DFT results

- Y3ScO6 (Ia-3): DD-r2SCANH with spin-orbit coupling excess of the smallest direct bandgap over the fundamental bandgap at the DD-r2SCANH level 0.00 eV
- rock-salt HgTe (Fm-3m): r2SCAN+rVV10 minimum plasma energy over polarizations 6.38 eV, intermediate-to-maximum principal plasma frequency ratio 1, solar absorptivity of a planar surface 38 %, visible light transmission (VLT) at 200 nm film thickness 0.00 %, −ε′/ε″ (555 nm) 0.00, spectral reflectance at 555 nm 61 %
- K3DyAs2S8 (C2/c): HSE06+D3 formation energy per atom -1.07 eV per atom
- NaY2Te3 (Immm): r2SCAN+rVV10 K0 49 GPa
- ScRh4In3(100) (I4/mmm): r2SCAN+rVV10 surface energy per unit area 1.71 J m⁻²
- CsHg2Cl5 (P21/m): r2SCAN+rVV10 static εr 12.3
- Tm2Zn17 (R-3m), (10-11) surface: r2SCAN surface energy per unit area 1.26 J m⁻²
- Th4ZnGa3 (Amm2): r2SCAN (remark: the magnetic order is undecided) magnetic moment per atom 0.00 μB per atom
- Pr3Pd7As4 (C2/m): r2SCAN (remark: 4f moments left out) magnetic moment per atom 0.00 μB per atom
- SrLaMgRuO6 (Pc): r2SCANh Eg (r2SCANh) 2.22 eV, minimum direct gap minus fundamental gap from r2SCANh 0.11 eV
- MgHgSi2P4 (I-4), temperature: 900, carriers: holes, doping: 19: AMSET, without screening, in r2SCAN with spin-orbit coupling hole mobility at 900 K (AMSET) 7 cm²/Vs, AMSET thermopower at 900 K for 10¹⁹ cm⁻³ hole doping 589 μV K⁻¹, AMSET power factor S²σ at optimal hole doping at 900 K 27.0 μW/(cm K²)
- Ba3BiN (P63/mmc), temperature: 600, carriers: holes, doping: 19: r2SCAN's bands with HSE06's correction to the gap (with spin-orbit coupling) theoretical energy gap including spin-orbit interaction 1.09 eV
- TmZr2Sn (Cmcm): anisotropic Eliashberg theory in PBEsol Tc obtained by solving the anisotropic Eliashberg equations 0.0 K
- Si5Te6 (R-3m): r2SCAN+D4 formation energy per atom 0.15 eV per atom
- Zr4CN(001) (Imma): r2SCAN surface energy per unit area 1.74 J m⁻²
- Sr3Cu4Zn4 (Immm), (510) surface: r2SCAN work function 3.13 eV